bare Cu(100) slab, one impact of a neutral 50 eV Ar atom, normal incidence, impact parameters 0.95 and 1.75 Å to two top-layer Cu atoms, slab at 0 K, depth measured from the topmost host atom, positive inward by r2SCAN molecular dynamics (remark: one trajectory, not a mean) => slab kinetic energy at 0.8 fs 0.00 eV, slab kinetic energy at 5 fs 0.00 eV, slab kinetic energy at 9.2 fs 0.00 eV, slab kinetic energy at 13.4 fs 0.00 eV, slab kinetic energy at 17.7 fs 0.16 eV, slab kinetic energy at 21.7 fs 4.60 eV
amorphous InGaZnO₄ with 6.9 OH/nm², loss peak (mostly the O-H stretch of OH bonded to Ga and In) in the infrared difference spectrum (after less before, reacting groups only, field normal to the surface, 20 cm-1 line width) of the step O-H* + ZnEt2 → O-ZnEt* + C2H6, supercell cross-section 1.2 nm² by r2SCAN+rVV10 (remark: such values missed their lab check in r2SCAN+rVV10; one small patch, and a learned potential made the glass; noisy force constants; the product may have lower forms) => harmonic vibrational frequency 3804 1/cm
NH₂NH adsorbed on Ir(111) with an Cl precoverage of 7.8 nm⁻², cell cross-section 1.03 nm^2 by rev-vdW-DF2 (remark: the search may have missed a lower arrangement of the layer) => net Bader charge of the adsorbate 0.00 e, adsorption-induced work function change -0.28 eV, highest unscaled harmonic adsorbate frequency ω_max 3090 1/cm
Ru(CH3)Cp(CO)2 adsorbed on Ru(0001) precovered with 7.5 CO per nm², cell cross-section 1.59 nm^2 by optB88-vdW//rev-vdW-DF2 (remark: the same calculation in rev-vdW-DF2 missed its lab check on clean surfaces; it may split as it lands) => adsorption energy relative to that on the clean surface (positive = destabilized) 0.42 eV
rutile GeO2 (P42/mnm), Hg on Ge's site, net spin 0 μB at charge +2 and 1 μB at charge +1 by HSE06 (remark: such barriers missed their lab check, and real ones can be far lower) => Marcus electron-capture barrier, q = +2 2.48 eV, classical barrier for hole capture at charge state +1 (configuration-coordinate diagram) 0.19 eV, Marcus-theory energy barrier to hole capture, initial charge +1 0.19 eV
SiHF₂* dissociation to SiF₂* + H* on the Ti₅Si₃(0001) surface exposing both Si and Ti by rev-vdW-DF2 (remark: the program warned about an electronic state) => Si-H bond length in the transition state (breaking bond) 2.17 Å, absolute value of the transition-state imaginary frequency, frozen slab 585 1/cm, net Bader charge of the adsorbate at the transition state -1.21 e, zero-point energy correction to the forward activation energy -0.06 eV
HF-mediated In–P bond scission in the InP model cluster In(OH)₂(H₂O)-PH₂ in water, 4 additional explicit water molecules, 1 M etchant, pathway in which the metal first binds the incoming group by ωB97M-V/SMD//B3LYP-D4 (remark: this method missed its lab check; includes the metal's uptake of water; the metal may hold too few waters) => Gibbs free energy of the reactant complex relative to the separated reactants at 25 °C -25.5 kJ/mol, ΔG‡ of the first step (H transfer) measured from the separated reactants at 25 °C 44.4 kJ/mol, G_rel(INT1), separated-reactant reference, intact bond and no new group other than water on the metal, 25 °C 4.2 kJ/mol, Gibbs free energy change ΔG on going from the separated reactants to the second TS (In–F bond formation) at 25 °C 34.7 kJ/mol, G_rel of intermediate 2 after coordination of a new non-water ligand to the metal and before bond cleavage (25 °C, reference: separated reactants) -7.2 kJ/mol, Gibbs free energy of TS3 (In-P bond cleavage) relative to the separated reactants at 25 °C -2.5 kJ/mol
aluminium nitride, Zr_Al-V_N associate, charge 0, spin 1, about Cs symmetry, nucleus: Al with 4 N at 1.87 to 1.90 Å, 5.31 Å from the atom with the most spin, mean of 2 alike by HSE06 (remark: rough, as it's sensitive to the k-mesh; the isotropic part lacks core polarization) => isotropic ²⁷Al HFCC 5.97 MHz, b(²⁷Al) = (A_∥ − A_iso)/2 0.87 MHz
bixbyite diindium trioxide (Ia3̄, cubic), Mn_In, In(C2) site, +1 charge state, 3 unpaired electrons, without free-carrier scattering, defect density 1×10^20 cm^-3 by PBEsol (partly with r2SCAN force constants) + T-matrix and Boltzmann transport (remark: the same calculation in r2SCAN missed its lab check on dopants that give free carriers; the defect's scattering is probably a little low; leaves out scattering by the defect's spin or reorientation) => κ_lat at 300 K with the defect modeled as a pure force-constant perturbation 12.0 W/mK
SiHCl₂/Si-terminated NbSi₂(101̄2) with an I precoverage of 5.2 nm⁻², cell cross-section 1.53 nm^2 by optB88-vdW//rev-vdW-DF2 (remark: the same calculation in rev-vdW-DF2 missed its lab check on clean surfaces) => formation energy taking HCl(g), SiH₄(g) and H₂(g) as reference states -2.31 eV, adsorption energy relative to that on the clean surface (positive = destabilized) 0.20 eV
monoclinic ZrO₂(1̄11) surface, hydroxylated to 2.3 terminal OH nm⁻² and 2.3 bridging OH nm⁻², with 2.3 H₂O nm⁻², reaction O-H* + Zr(NMe2)4 → O-Zr(NMe2)3* + HNMe2 (first ligand exchange), periodic surface cell, 1.33 nm² by r2SCAN+rVV10 (remark: other bonds change too) => Bader charge of the reacting H atom at the transition state 0.58 e, Bader charge of the reacting Zr atom at the transition state 2.45 e, Bader charge of the reacting N atom at the transition state -1.24 e
elementary step H₂* → 2H* on Mo(321) in the presence of 2.4 acac* per nm², 1.67 nm² cell, acac: acetylacetonate by optB88-vdW//rev-vdW-DF2 (remark: not checked against measurements; it may split as it lands) => ΔE_r (each adsorbed species calculated separately) -1.13 eV
Te-doped AlAs (F-43m, 6.25% of As sites substituted, 1.4×10²¹ cm⁻³), neutral dopants arranged periodically, fixed undoped r2SCAN cell, without spin-orbit interaction by TASK on r2SCAN geometries (remark: not checked against measurements) => dopant-induced shift of the lowest CBM sublevel -0.425 eV, spectral weight of the lowest level of the split conduction band edge 33 %, dopant-induced shift of the second-lowest CBM sublevel -0.030 eV, unfolding weight of the second CBM sublevel in order of increasing energy 66 %
amorphous Ga-Zn mixed oxide with a molar Ga-to-Zn ratio of 1:1, O atom (bonded to 2 Ga and 2 Zn; to 2 Ga and 1 Zn without the defect; 2.99 Å from the defect) at an O vacancy holding one H (charge +1; as H on metal; the missing O was bonded to 2 Ga and 1 Zn; nearest metals Ga at 1.8 Å, Ga at 2.7 Å, Zn at 3.0 Å, Zn at 3.5 Å and Ga at 3.6 Å) by r²SCAN (remark: not checked against measurements; a learned potential made the glass; without the cell's charged background, about 0.2 eV higher per unit of positive charge; with the core hole its sign may differ) => O 1s binding energy shift in the initial-state approximation, relative to the O mean in the pristine film 0.22 eV, initial-state O 1s core-level binding energy shift relative to the same atom in the defect-free structure 0.54 eV
MoOCl* → MoCl* + O* on the Mo/Si-terminated (110) surface of tetragonal MoSi₂ by harmonic transition-state theory on RPBE//rev-vdW-DF2 (remark: the saddle has no imaginary mode on a rigid slab) => lg(k_fwd/s⁻¹) at 200 °C -2.3, lg(k_fwd/s⁻¹) at 300 °C 0.4, lg(k_fwd/s⁻¹) at 400 °C 2.2, log10 k_b (s⁻¹ per site, unit coverages) at 300 °C 5.0
AuAl2 (Fm-3m), interstitial He, under 1 bar of He, if no compound forms by r2SCAN+rVV10 on rescaled r2SCAN geometries (remark: not checked against measurements) => log10 of the equilibrium concentration of dissolved He in atoms per host atom at 100 °C -21.4, log10 of the equilibrium concentration of dissolved He in atoms per host atom at 400 °C -14.8, log10 of the equilibrium concentration of dissolved He in atoms per host atom at 800 °C -11.8
reconstructed NH₂,NH-terminated amorphous Si₃N₄ after addition of HCl at 6.9 per nm², recoil ejection of SiCl2 from the surface, 28.07 eV center-of-mass recoil of SiCl₂ along the outward normal, with its Si atom 4.09 Å below the highest atom and 2 Si-N bonds to the substrate, cell area 1.16 nm², T = 0 K, one trajectory by r2SCAN molecular dynamics (remark: a learned potential made the glass) => potential energy change ΔV at 61.04 fs along the trajectory 13.16 eV, potential energy change ΔV at 71.54 fs along the trajectory 13.92 eV, potential energy change ΔV at 83.54 fs along the trajectory 14.70 eV, potential energy change ΔV at 104.54 fs along the trajectory 15.31 eV, potential energy change ΔV at 118.04 fs along the trajectory 14.17 eV
Al(CH₂CHCH₂)(C₂H₅)₂ adsorbed on the (100) facet of NiAl with Al as the terminating layer by detailed balance with unit sticking on RPBE//rev-vdW-DF2 (remark: the same calculation in rev-vdW-DF2 missed its lab check on binding energies; some starts fell apart, so it may be short-lived) => log10 of the thermal desorption rate constant k_des in s⁻¹ at 200 °C 6.7, log10 of the thermal desorption rate constant k_des in s⁻¹ at 300 °C 9.0, log10 of the thermal desorption rate constant k_des in s⁻¹ at 400 °C 10.5
the gas-phase ligand exchange ReF6 + Al(C2H5)3 → Re(C2H5)F5 + Al(C2H5)2F by PBE0-D3(BJ)//ωB97X-D3(BJ) (remark: not checked against measurements; strong spin-orbit coupling is left out) => enthalpy of reaction at 298 K -126.4 kJ/mol
C (Fd-3m), Na on C's site, net spin 3 μB at charge 0 and 2 μB at charge -1 by HISS (remark: the spin is unsure) => ΔQ in the one-dimensional configuration coordinate diagram (0/-1) 1.23 amu^½ Å, max. atomic displacement, 0/-1 0.22 Å
gaseous InH3(NHMe2), name: (dimethylamine)trihydridoindium by binary-encounter-Bethe (BEB) theory on G0W0 levels//ωB97X-D3(BJ) (remark: not checked against measurements) => total electron impact ionisation cross-section at 70 eV 14.4 Å², total electron impact ionisation cross-section at 100 eV 14.0 Å², total electron impact ionisation cross-section at 200 eV 11.2 Å², total electron impact ionisation cross-section at 500 eV 6.72 Å², total electron impact ionisation cross-section at 1000 eV 4.12 Å²
hafnon (hafnium(IV) silicate), Al_Si-Al_Si associate, charge 0, atom: Al with 4 O at 1.70 to 1.86 Å, part of the defect by r2SCAN ΔSCF (remark: such values missed their lab check, which had only other elements) => Al 2p XPS chemical shift vs. Al on the Si site (q = -1) 1.04 eV, initial-state Al 2p binding-energy shift with respect to the Al_Si defect with charge -1 1.03 eV, core-hole screening contribution to the Al 2p binding-energy shift with respect to substitutional Al_Si with charge -1 0.01 eV
SnF4(001), ligand transfer F* + Ga(CH3)3 → CH3* + GaF(CH3)2, which hands CH3 to a top Sn atom (originally bonded to 6 F), 1.65 nm² cell by HSE06-D3(BJ)//r2SCAN+rVV10 (remark: r2SCAN+rVV10 missed its lab check on barriers) => TS energy relative to separated reactants 0.10 eV, reverse barrier from the adsorbed products 2.29 eV
the reaction TaF* → Ta* + F* on Si-terminated TaSi2(10-12) precovered with 3.9 Cl per nm², 1.53 nm² cell by r2SCAN+rVV10//rev-vdW-DF2 (remark: the same calculation in rev-vdW-DF2 missed its lab check on clean surfaces' barriers; an adsorbed state may be short-lived) => activation barrier for the back reaction starting from separately adsorbed products 0.05 eV